{"compound": "Zn(C2H5)Cl adsorbed on Ir(111)", "method": "rev-vdW-DF2", "remark": "a bond is so stretched that an adsorbate may be little more than its pieces; some starts fell apart, so it may be short-lived", "nearest-neighbour Zn_ads–Ir_surf distance [Å]": 2.65, "nearest-neighbour Cl_ads–Ir_surf distance [Å]": 2.36, "Zn–C bond distance in the adsorbate [Å]": 1.98, "C–H bond distance in the adsorbate [Å]": 1.10, "length of the C–C bond in the adsorbed state [Å]": 1.52}